With PET-OMat-S (machine-learned potential), we obtain for InBSb2 (P-4m2) (-2% uniaxial strain along [100]) a strain-induced change in total energy of 1.378 meV/atom and a uniaxial stress σ (positive in tension) of -0.885 GPa. Calculations on Cd₂HgSTe₂ (C2) with PET-OMat-S (machine-learned potential) yield a formation energy from the elements of -0.3 eV/atom. Calculations on rutile HfO2 (P42/mnm) (-2% biaxial strain in the (001) plane) with r2SCAN meta-GGA yield a lowest optical phonon frequency at Γ (imaginary shown as negative) of 86.14 cm-1, a direction-averaged lattice contribution to the thermal conductivity at 300 K of 24.08 W/mK, a phonon thermal conductivity perpendicular to the c-axis at 300 K of 21.27 W/mK, a lattice thermal conductivity κ_L along c at 300 K of 29.69 W/mK and an average lattice thermal conductivity of the isotopically pure crystal at 300 K of 24.19 W/mK. When unstrained HfO2 (monoclinic, P21/c) is measured, the thermal conductivity is 1.14 W/(m K) and the thermal conductivity is 1.67 W/(m K) (311 K). When unstrained HfO2 (phase not stated) is measured, the thermal conductivity is 1.14 W/(m K) (298 to 698 K). Calculations on Ag₆Al (C2/m) with DFT-LDA yield a computed VBM–CBM gap of 0.0 eV.